Within HSE06-D3(BJ) on r2SCAN+rVV10 geometries, monolayer GaSe-type InS on a polar monolayer of α-In2Se3-type Ga2Se3 (1×1 on 1×1 cells, the polar layer strained to fit, as the polar layer's dipole switches from away from GaSe-type InS to toward it) (remark: not checked against measurements) is found to have a change in total energy per unit area of 0.99 meV Å⁻² and a Δ[φ(vacuum above) − φ(vacuum below)] of 2.475 V.
monolayer MoSe2 on a polar monolayer of α-In2Se3-type Ga2Se3 (2×2 on √3×√3 cells, rotated by 30°, the polar layer strained to fit, as the polar layer's dipole switches from away from MoSe2 to toward it) was studied in rev-vdW-DF2 (remark: not checked against measurements; sensitive to the choice of valence shells), where its change in total energy per unit area equals 1.19 meV Å⁻².
Within rev-vdW-DF2, a GaSe-type AlTe monolayer on a polar α-In2Se3 monolayer (1×1 on 1×1 cells, the polar layer strained to fit, as the polar layer's dipole switches from away from GaSe-type AlTe to toward it) (remark: not checked against measurements; sensitive to the choice of valence shells) is found to have a change in total energy per unit area of 1.87 meV Å⁻².